Crystal & Theory & Rh-N distance (new bond in the first product) [Å] & Rh-N Mayer bond order (new bond in the first product) & Hirshfeld charge on the Rh in the first product [e] & H-Cl distance (new bond in the second product) [Å] & H-Cl Mayer bond order (new bond in the second product) \\
\hline
reaction of RhCl(CO)$_{2}$ with N$_{2}$H$_{4}$ to form Rh(NH$_{2}$NH)(CO)$_{2}$ and HCl in the gas phase & ωB97X-D3(BJ) & 2.01 & 1.17 & 0.15 & 1.28 & 0.99 \\